DFT results

PBEsol gives the (11-20) face of Hf4AuZnC2 (P-6m2) (6.5 Å thick layer) a surface formation energy of 2.12 J m-2.
BLYP predicts that the (010) face of BeHg5Te6 (Cm) (13.5 Å thick layer) (remark: doubtful: it includes the strain energy of another functional's geometry) has a surface formation energy of -0.01 J m-2.
PBEsol gives the (100) face of NiCu2Al (I4/mmm) (5.3 Å thick layer) a surface formation energy of 2.04 J m-2.
r²SCAN predicts that the (100) face of YRh3P (I4mm) (5.9 Å thick layer) has a surface formation energy of 1.84 J m-2.
PET-OMAD-S (machine-learned potential) predicts that the (101) face of HfTa4Nb5 (P4/mmm) (9.7 Å thick layer) has a surface formation energy of 2.38 J m-2.
PBEsol gives the (010) surface of AgGe2As3 (Cc) (18.3 Å film) a surface formation energy of 0.58 J m-2.
r²SCAN predicts that the (010) face of Ba2Al (C2/m) (9.1 Å thick layer) has a surface formation energy of 0.32 J m-2.
PET-OMat-S (machine-learned potential) gives the (101) face of CeRuAsO (P4/nmm) (3.6 Å thick layer) a surface formation energy of 1.08 J m-2.
r²SCAN predicts that the (110) face of ordered Ta0.5Nb0.5Mo (P4/mmm) (4.5 Å thick layer) has a surface formation energy of 2.86 J m-2.
r²SCAN gives the (010) face of Ti3V (Cmcm) (8.4 Å thick layer) a surface formation energy of 1.94 J m-2.
r²SCAN predicts that the (11-20) face of Ag5Cu2 (R-3m) (4.2 Å thick layer) has a surface formation energy of 1.15 J m-2.
PBEsol gives the (100) surface of MgLaGa2Al (I-4m2) (10.8 Å film) a surface formation energy of 1.17 J m-2.
r²SCAN predicts that the (010) face of LaYNiCu (Amm2) (3.8 Å thick layer) has a surface formation energy of 1.07 J m-2.
PBEsol gives the (10-10) face of Sc3NiAl5 (P-62m) (17.3 Å thick layer) a surface formation energy of 1.63 J m-2.
SG4 predicts that the (110) face of NiAu2Zn (P4mm) (8.1 Å thick layer) (remark: doubtful: it includes the strain energy of another functional's geometry) has a surface formation energy of 1.44 J m-2.
MS1 gives the (001) face of NbPtAu (Cmcm) (11.6 Å thick layer) (remark: doubtful: it includes the strain energy of another functional's geometry) a surface formation energy of 2.12 J m-2.